According to RPBE, B2 ruthenium aluminide in Pm-3m (remark: not checked against measurements) has a ρ₀ × λ, isotropic constant electron mean free path of 5.72 ×10⁻¹⁶ Ω m².
According to DD-r2SCAN, Cr_Al in alpha-aluminium oxide in R-3c (lowest-energy configuration for each charge state) (remark: the supercell may bias an open shell's anisotropy; not checked against measurements) has a lowest eigenvalue of the elastic dipole tensor in charge state 0 (positive for lattice expansion) of 5.3 eV, an intermediate eigenvalue of the elastic dipole tensor in charge state 0 (positive for lattice expansion) of 5.9 eV and a highest principal component of the elastic dipole tensor, P_max (charge state 0, positive for expansion of the host) of 5.9 eV.
According to DFT-r2SCAN, an O atom (neighbours Zn at 1.91 Å (which has 3 O), Zn at 1.93 Å (4 O), Zn at 2.00 Å (4 O), Zn at 2.01 Å (3 O); 3.84 Å from the defect) at an O vacancy holding one H (charge 0; as H on metal; the missing O was bonded to 1 Ga and 3 Zn; nearest metals Zn at 1.8 Å, Ga at 1.9 Å, Zn at 2.2 Å, Zn at 2.7 Å and Zn at 3.5 Å) in non-crystalline In–Ga–Zn oxide with [In]:[Ga]:[Zn] = 1:3:6 (remark: a learned potential made the glass; it may ionize in a larger cell; this form is never the stable one in HSE06) has a spin-up minus spin-down s-electron count in the atomic PAW sphere of 0.010 electrons and a p contribution to the atom's net spin in its projector augmented-wave (PAW) sphere of 0.063 electrons.
At the transition-state theory on optB88-vdW//r2SCAN+rVV10 level, the reaction Ta(NMe2)5 → C10H29N5Ta* + H* (by C-H scission, with the H going to the surface's N; Ta(NMe2)5 = pentakis(dimethylamido)tantalum) on bare TiN(100) (1.16 nm² cell, gas at 10 Pa) (remark: r2SCAN+rVV10 missed its lab check on sticking probabilities; crowded by its periodic images; with estimated vibrations) shows a log10[k(250 °C)/s⁻¹] for the adsorbed precursor state reacting of 5.0.
At the PBE0-D3(BJ)//ωB97X-D3(BJ) level, gaseous Os(OH)2 (name: dihydroxoosmium) (remark: not checked against measurements; a ground state's spin is unsure; not a one-electron transition, so may not be a spectrum's first strong band) shows a first vertical ionization energy of 8.19 eV.
According to harmonic transition-state theory on optB88-vdW//rev-vdW-DF2, the reaction HCOOH* → HCO* + OH* on Ru(10-15) precovered with 0.6 cymene per nm² (1.69 nm² cell, cymene: p-cymene) (remark: the same calculation in rev-vdW-DF2 missed its lab check on clean surfaces' barriers; the search may have missed a lower arrangement of the layer) has a log₁₀(k_−1/s⁻¹), reverse step, per site with θ = 1 for each reacting adsorbate, T = 300 °C of 1.4.
According to RPBE//rev-vdW-DF2, the reaction Co(iPr-amd)2* → Co(iPr-amd)* + iPr-amd* on Co(0001) (iPr-amd: N,N'-diisopropylacetamidinate) (remark: may be bound too weakly, as this method favours another spin; DFT didn't follow the whole path) has an energy of the activated complex relative to the reactant in the gas phase of 2.32 eV.
At the ωB97M-V//ωB97X-D3(BJ) level, the gas-phase dissociative electron attachment e⁻ + 1,3-C4H6 → CH2CHCCH2⁻ + H (parent molecule: 1,3-butadiene) (remark: not checked against measurements) shows an E_th (thermochemical, 0 K) of 3.50 eV.
At the r2SCAN+rVV10 level, a surface Hf atom (bonded to 6 O, and to O of the adsorbate; 1.8 Å below the adsorbate-free surface's top heavy atom) beside intact adsorbed EtOH on hydroxylated monoclinic HfO2(-111), with 2.3 terminal OH and 2.3 bridging OH per nm² (coverage 0.76 per nm²) shows a shortest Hf–O bond length of 2.06 Å, a largest bonded Hf–O distance of 2.25 Å and a distance from surface Hf to the bonded O atom of the adsorbate of 2.28 Å.
According to r2SCAN+rVV10, one Ni atom on free-standing graphene with a single C vacancy whose 3 rim atoms are replaced by N (remark: this method missed its lab check) has a binding energy at the most stable site, relative to the free atom (positive = bound) of 4.83 eV, an energy at the top of the pass-through barrier, relative to the atom far from the sheet of -3.60 eV, a lowest-energy-site energy with respect to bulk nickel of 0.02 eV, a relative energy of the pass-through transition state (zero: Ni atom in its bulk) of 1.24 eV, an energy at the most stable site relative to an adatom on the pristine sheet of -3.63 eV and a transition-state energy of through-layer migration, adatom on the pristine layer as reference of -2.41 eV.
At the HSE06 on r2SCAN+rVV10 geometries level, HfO2 + 3.12 at.% Ba (cation basis), orthorhombic Pbca, antipolar, with 1.56% of O sites empty to balance the dopant charge (Hf31BaO63 SQS supercell, one configuration, matched to the polar phase's (001) plane at +1% biaxial strain, own lowest-energy orientation) (remark: not checked against measurements) shows a relative energy (polar Pca2_1 film = 0) of -15.1 meV per formula unit.
According to PBEsol + non-self-consistent spin-orbit coupling on rescaled r2SCAN geometries, an isolated 0.76 nm thick (10-10) slab of tungsten carbide in P-6m2 (thickness: 6 atomic layers, surfaces: nonequivalent, top termination: C, temperature: 300 K, current direction: [0001]) (remark: not checked against measurements; a lower magnetic state may have been missed; functionals differ widely on its moments) has a ballistic electrical conductance per unit transverse length of 9.23 G₀/nm, a ballistic conductance per unit area of 0.949 ×10¹⁵ S/m², a per-area ballistic conductance ratio (G/A)/(G/A)_bulk of 3.97 and a conductivity relative to bulk at the same constant relaxation time of 2.65.
According to ωB97X-D3(BJ), gaseous RhCp(CO)(CNMe)⁺ (doublet, cation of: carbonyl(cyclopentadienyl)(methyl isocyanide)rhodium) has a shortest center-to-ligand Rh-C distance of 1.940 Å, a longest Rh(center)–C(ligand) distance of 2.248 Å, a θ(C–Rh–C) of 95 °, a smallest angle at Rh between C and a Cp ring centroid of 130 ° and a maximum C–Rh–Cp angle of 131 °.
According to DFT-HSE06, interstitial H near the monoclinic ZrO2(001)/amorphous SiO2 interface (6.3 Å from interface 1 in a-SiO2, bonded to 1 O for q = +1 and to 1 Si for q = -1) (remark: one site in one model; its depth differs with its charge) has a net magnetic moment (spin only) in charge state -1 of 0.00 μB, a minimum bond length at the H atom (H–Si bond), charge state -1 of 1.483 Å and an intrinsic atomic orbital (IAO) partial charge of H in charge state -1 of -0.20 e.
At the rev-vdW-DF2//r2SCAN+rVV10 level, the etch step (*Si)2SiF2 + HF(g) → (*Si)SiF3 + *SiH (HF breaking the Si-Si back bond; once the site has reacted with 1 HF) on H-terminated Si(100)-(2×1), one H per dimer atom (surface area of 1.18 nm² per cell) (remark: r2SCAN+rVV10 missed its lab check on barriers) shows an E(TS) − E(adsorbed state) of 1.45 eV, an energy of the TS referenced to the separated reactants of 1.20 eV and a backward reaction barrier of 2.30 eV.
At the DFT-r2SCAN level, an In atom (bonded to 6 O; 3.93 Å from the defect) at interstitial H (charge -1; as H on metal; nearest metals Zn at 1.7 Å, In at 1.8 Å, Zn at 2.5 Å, In at 2.8 Å and Zn at 3.3 Å) in indium zinc oxide (amorphous, 1 In per 1 Zn) (remark: not checked against measurements; a learned potential made the glass; usually not the lowest form at this charge; without the cell's charged background, about 0.2 eV higher per unit of positive charge; with the core hole its sign may differ) shows an In 1s BE shift (initial state only) vs. mean In BE of the defect-free film of -0.29 eV and a ΔE_B(In 1s, initial state) with respect to the same site in the defect-free cell of 0.05 eV.
According to optB88-vdW//rev-vdW-DF2, CH2CCHCCH* → CH2CCH* + CHC* on Mo(111) (remark: the same calculation in rev-vdW-DF2 missed its lab check) has an energy barrier for the surface reaction from the adsorbed initial state of 0.62 eV and an energy of the activated complex relative to the reactant in the gas phase of -4.31 eV.
At the optB88-vdW on rev-vdW-DF2 geometries level, an ordered monolayer of the thiol C12H10S (R-SH → RS* + ½ H2, R = biphenyl-4-yl) on pristine (111) facet of Cu (remark: this kind of calculation missed its lab check; without the metal adatoms that real thiolates bind) shows an optimal packing density among 3.64, 4.55 and 5.21 (lowest energy per molecule) of 3.64 molecules/nm².
At the ωB97M-V//ωB97X-D3(BJ) level, the gas-phase dissociation Hf(NMe2)2(OMe)⁻ → Hf(NMe2)2 + OCH3⁻ (remark: not checked against measurements) shows a 0 K dissociation energy of 3.57 eV.
According to detailed balance with unit sticking on RPBE//rev-vdW-DF2, C2H4 adsorbed on Sc/Si-terminated ScSi(010) (axes c < a < b) (remark: the same calculation in rev-vdW-DF2 missed its lab check on binding energies) has a lg(k_des/s⁻¹) at T = 200 °C of 12.5, a lg(k_des/s⁻¹) at T = 300 °C of 13.1 and a lg(k_des/s⁻¹) at T = 400 °C of 13.5.
According to optB88-vdW//rev-vdW-DF2, the reaction 2 Ni(CH2CHCH2)Cp(g) + 1/2 Si2Cl6(g) + 7/2 H2(g) → Ni2Si(s) + 2 CpH(g) + 2 CH3CHCH2(g) + 3 HCl(g) (remark: this method missed its lab check, putting depositions too far uphill) has an electronic contribution to the reaction energy of -1.18 eV, a Δ_rG at 200 °C, p_i = 1 bar for every gas of -2.00 eV, a Δ_rG at 300 °C, p_i = 1 bar for every gas of -2.24 eV and a Δ_rG at 400 °C, p_i = 1 bar for every gas of -2.46 eV.
According to r2SCAN+rVV10, 5-atom Al cluster on the Rh(111) surface (unreacted adsorbed state) (remark: this method missed its lab check; a larger cell may hold a lower, longer shape; the program warned about an electronic state; the slab's magnetism may be an artefact) has an energy of the heaped or upright form less the flat-lying form of 2.08 eV.
According to LC-ωPBE-D3(BJ)/SMD//B3LYP-D4, the aqueous cleavage of the Al-O bond of Al(OH)2(H2O)-OAl(OH)2(H2O) (a cluster model of Al2O3) by oxalic acid (3 additional explicit H₂O, etchant at 1 mol L⁻¹, path starting with binding of the new group at the metal center) (remark: this method missed its lab check; the metal has fewer neighbors than in many solids, so may react far more easily than its film; the metal may hold too few waters; ωB97M-V's barriers on metals are below measured ones; forms with a further bridge, which can be much lower, were left out) has an overall free-energy barrier ΔG‡ (25 °C, largest climb from the reactants or any earlier minimum) of 80.2 kJ mol⁻¹ and a log10 of the Eyring rate constant per bond (s⁻¹) at 25 °C and 1 M etchant of -1.3.
According to ωB97M-V//ωB97X-D3(BJ), the reaction Ir(SiH3)(CO)3(g) + e⁻ → Ir(CO)3⁻(g) + SiH3(g) (remark: not checked against measurements) has an E_th (thermochemical, 0 K) of 0.80 eV.